## beta-Si3N4 (P6_3/m, no. 176), (V_{N}–Ge_{Si}) defect complex, charge -3, on the N site with 3 Si at 1.73 to 1.74 Å, atom: N with 2 Si at 1.66 Å and 1 Ge at 2.24 Å, 1.9 Å from the defect
HSE06 ΔSCF on r2SCAN geometries results
remark: such values missed their lab check
core-level N 1s binding-energy shift (relative to the same site in the perfect crystal): -3.37 eV
core-level N 1s binding-energy shift (relative to the mean over N's sites in the perfect crystal): -3.27 eV

## α-cristobalite SiO2(101) with 4.9 single silanols per nm², N atom (in C6H20HfN3O3Zr; bonded to 2 C and Hf; accepting an H bond from O; one of 3 alike) of the adsorbed product of the step Zr-O-H* + Hf(NMe2)4 → Zr-O-Hf(NMe2)3* + HNMe2 (earlier: ZrCl4 binds at O-H and loses Cl as HCl, then H2O replaces the grafted group's Cl with OH, releasing HCl (three times)), coverage 0.61 per nm²
r2SCAN ΔSCF on r2SCAN+rVV10 geometries results
remark: not checked against measurements; the product may have lower forms
core-level N 1s binding-energy shift (relative to N bonded to 2 C and Hf in gaseous Hf(NMe2)4): 0.03 eV
initial-state part of the N 1s shift (relative to N bonded to 2 C and Hf in gaseous Hf(NMe2)4): 0.60 eV
final-state (screening) part of the N 1s shift (relative to N bonded to 2 C and Hf in gaseous Hf(NMe2)4): -0.57 eV